Within optB88-vdW//r2SCAN+rVV10, the reaction O-H* + MoO2Br2 → O-MoO2Br* + HBr at a full inhibitor layer of acetic acid (bound by AcOH + OH* → C2H3O2* + H2O; 3.4 per nm²) on amorphous SiO2 with 4.1 OH per nm² (1.45 nm² cell) (remark: not checked against measurements; one patch of a glass that a learned potential made; the slab has a lower form) is found to have an E_TS relative to the separated reactants of 0.62 eV, an activation barrier relative to the adsorbed state of 1.53 eV, an increase in TS energy caused by the inhibitor, relative to the uninhibited surface, each at its best site of 0.62 eV, an energy change of reaction from isolated reactants to adsorbed products of -0.38 eV and a ΔE_r for non-interacting reactants going to non-interacting products of 0.01 eV.
The metal with the most spin at an O vacancy (charge +1) in InGaZnO₄ (amorphous) was studied in HSE06 on r2SCAN geometries (remark: not checked against measurements; a learned potential made the glass; the isotropic part lacks core polarization; such forms are almost never the stable ones; some sites may ionize in a larger cell), where its isotropic ⁶⁷Zn hyperfine coupling (mean over 4 sites where that is Zn) equals 444 MHz, its isotropic ⁶⁷Zn hyperfine coupling (lowest of 4 sites where that is Zn) equals 305 MHz, its isotropic ⁶⁷Zn hyperfine coupling (highest of 4 sites where that is Zn) equals 755 MHz and its scatter (1σ) of the isotropic ⁶⁷Zn hyperfine coupling (over 4 sites where that is Zn) equals 209 MHz.